Simulation summary

[B3LYP-D4/C-PCM with 12 explicit outer waters] aqueous [Ru(H2PO4)(H2O)5]⁺, octahedral, singlet, ligand bound by 1 phosphoryl O, protonated at phosphoryl O ×2; ligand, in any protonation state: phosphate: Ru–O(ligand phosphoryl) bond distance (mean) = 2.139 angstrom, mean ruthenium–oxygen distance for inner-sphere water ligands = 2.154 angstrom, number of solute–H···OH₂ hydrogen bonds to the outer waters = 9, count of accepted hydrogen bonds from outer-sphere water = 8
[B3LYP-D4/C-PCM with 12 explicit outer waters] [Ru(C2H6O7P2)(H2O)4]+ in water, octahedral, doublet, ligand bound by 2 phosphoryl O, protonated at alcohol O and phosphoryl O ×2; ligand, in any protonation state: 1-hydroxyethane-1,1-diphosphonate: Ru–O(ligand phosphoryl) bond distance (mean) = 2.034 angstrom, mean ruthenium–oxygen distance for inner-sphere water ligands = 2.074 angstrom, number of solute–H···OH₂ hydrogen bonds to the outer waters = 8, count of accepted hydrogen bonds from outer-sphere water = 5